Simulation summary

- NiCu3Ga4Al4 (space group R-3m): DFT-r2SCAN E_f -0.23 eV/atom
- Sr4NiIn (space group P-1): DFT-r2SCAN elastic shear modulus 11 GPa, tensile modulus 28 GPa
- Sn3As4 (space group P-43m), temperature: 300: derived from AMSET without the carriers' screening of phonons (r2SCAN's bands fitted to HSE06's, with spin-orbit coupling), and from the phonons' Boltzmann equation (r2SCAN) maximum p-type thermoelectric figure of merit at 900 K (κL scaled from 300 K) 1.71
- cubic perovskite NdAlO3 (space group Pm-3m): DFT-r2SCAN bulk modulus K 220 GPa